Crystal & Space group & System & Theory & Remark & Calculated band gap [eV] & expt. \\
\hline
zinc-blende GaP & F-43m & - & DFT-HSE06 & - & 2.3 & band gap 2.3 eV (zinc-blende, indirect) \\
trigonal Mg$_4$CdZnO$_6$ & P-3m1 & - & DFT-PBEsol & - & 2.2 & - \\
trigonal ordered Mo$_{0.5}$W$_{0.5}$N & P-3m1 & uniaxially strained by -3.6% along [0001] & DFT (LDA) & - & 0.0 & - \\
monoclinic CaMgH$_4$ & P2$_1$/m & biaxially strained by -0.75% in the (010) plane & DFT (LDA) & doubtful: it relaxed to a cell whose proportions differ from the given one's by over 8% & 1.9 & - \\
CaCO3 & Pnma & +0.8% biaxial strain in the (001) plane & SCAN & - & 5.5 & - \\
orthorhombic PtNiGeSi & Pmn2$_1$ & +0.75% [100]/[010] shear strain & DFT-r2SCAN & - & 0.0 & - \\
paraelectric SbSI & - & uniaxially strained by -1.2% along [010] & DFT (LDA) & - & 1.5 & unstrained SbSI (paraelectric, Pnma): optical gap 1.95 eV (300 K, optical absorption edge) \\
trigonal GaAlAsSb & P3m1 & - & HSE06@PBE & - & 0.7 & - \\